We ran DFT-LDA on TaNb5N6 [P-62m] and found that its cell volume per atom is 10 A^3/atom.
When cubic AlIn3N4 [Pm-3m] is calculated with hybrid DFT (HSE06), the calculated Eg is 1.7 eV.
We ran PET-OMat-S (machine-learned potential) on orthorhombic HfNbC [Fmmm] and found that its E_form is -0.2 eV/atom.
When rhombohedral MgHg4S4Se [R3m] is calculated with CHGNet 0.3.0 (machine-learned potential), the min. optical phonon freq. at Γ (imag. as negative) is 17.38 cm⁻¹.
We ran SCAN on tetragonal Au2InGaTe4 [I-42m] and found that its cell volume per atom is 31 A^3/atom.
We ran DFT (r2SCAN) on Sc3Ti3Ru2Al4 [I4/mmm] (+6.75% shear strain between [100] and [001]) and found that its min. optical phonon freq. at Γ (imag. as negative) is 119.8 cm⁻¹.
We ran hybrid DFT (HSE06) on monoclinic KInSTe [Cc] (cell parameters taken from AgInSTe) (remark: without LO-TO splitting) and found that its maximum zone-center phonon frequency (no LO-TO splitting) is 359 cm⁻¹.
We ran MACE-MPA-0 (machine-learned potential) on tetragonal TiZrSb [I4mm] and found that its VRH shear modulus G is 63.41 GPa, its modulus of elasticity (Hill average) is 162.1 GPa, its elastic constant C11 is 178.6 GPa, its elastic constant C12 is 105.2 GPa, its elastic constant C13 is 78.61 GPa and its elastic constant C33 is 214.4 GPa.
When M-YTaO4 [C2/c] is calculated with DFT (r2SCAN), the min. optical phonon freq. at Γ (imag. as negative) is 114.5 cm⁻¹, the average high-frequency dielectric constant is 4.288 and the long-wavelength index of refraction (isotropic average) is 2.071.
We ran Stillinger-Weber (force field) on Hg3SSe2 [I-4m2] and found that its min. optical phonon freq. at Γ (imag. as negative) is 54.65 cm⁻¹.
When monoclinic TiSeHI [Cm] is calculated with r2SCAN+D3(BJ), the cell volume per atom is 18 A^3/atom.
We ran r2SCAN+rVV10 on monoclinic Pt2S3Se [Pm] and found that its E_form is -0.5 eV/atom.